According to r2SCAN on r2SCAN+rVV10 geometries, intact adsorbed BuSH on amorphous SiO2 surface with OH at an areal density of 4.1 nm⁻² (coverage = 0.69/nm2) (remark: one small patch, and a learned potential made the glass; the surface is metastable, as it has a lower form) has an adsorbate-induced vacuum level shift relative to the adsorbate-free surface of -0.16 eV.